When a nearest-neighbor Sn$_\text{Ga}$–Mn$_\text{Ga}$ pair in wurtzite gallium nitride (space group P6$_{3}$mc) (charge 0, spin 5/2, about C1 symmetry, nucleus: Mn with 4 N at 2.05 to 2.09 Å, part of the defect and with the most spin) is calculated with PBEsol on HSE06 geometries (remark: not checked against measurements), the quadrupole coupling eQVzz/h of ⁵⁵Mn is 15.0 MHz. When Mn on Si's site in Si2N2O (space group Cmc21) (charge -2, spin 5/2, about C1 symmetry, nucleus: Mn with 1 O at 1.92 Å and 3 N at 1.99 to 2.02 Å, part of the defect and with the most spin) is calculated with r²SCAN on HSE06 geometries (remark: not checked against measurements), the quadrupole coupling eQVzz/h of ⁵⁵Mn is -30.8 MHz.